a-Si3N4 slab terminated by NH2 (4.3 nm⁻²) and NH (4.3 nm⁻²), reaction [C5H9O2]* + Mo(CO)6 → [C5H9O2]Mo(CO)5* + CO at a full inhibitor layer of pivalic acid (bound by tBuCOOH + NH2* → C5H9O2* + NH3; 3.4 per nm²), surface cell area 1.16 nm², p = 10 Pa
functional: transition-state theory on HSE06-D3(BJ)//r2SCAN+rVV10
remark: not checked against measurements; from a constrained structure, not a true saddle; its edge-sharing tetrahedra may be unusually reactive; one patch of a glass that a learned potential made; the slab has a lower form; with estimated vibrations
log10 of the net rate per site in s⁻¹, ignoring competing reactions (150 °C): -18.3
log10 of the net rate per site in s⁻¹, ignoring competing reactions (250 °C): -14.8
log10 of the net rate per site in s⁻¹, ignoring competing reactions (350 °C): -12.5

amorphous SiO2 film surface with an areal OH density of 4.1/nm², reaction [C4H12NSi]* + Mo(PhEt)2 → [C4H12NSi]Mo(PhEt)* + PhEt (Mo(PhEt)2 = bis(ethylbenzene)molybdenum) at a full inhibitor layer of bis(dimethylamino)dimethylsilane (bound by SiMe2(NMe2)2 + H* → SiC4H12N* + C2H7N; 2.1 per nm²), less one molecule per cell,, surface cell area 1.45 nm², p = 10 Pa
functional: transition-state theory on optB88-vdW//r2SCAN+rVV10
remark: not checked against measurements; a lower path may exist; from a constrained structure, not a true saddle; one patch of a glass that a learned potential made; the reference layer relaxed to a lower form; the slab has a lower form; with estimated vibrations
log10 of the net rate per site in s⁻¹, ignoring competing reactions (150 °C): -18.0
log10 of the net rate per site in s⁻¹, ignoring competing reactions (250 °C): -14.8
log10 of the net rate per site in s⁻¹, ignoring competing reactions (350 °C): -12.7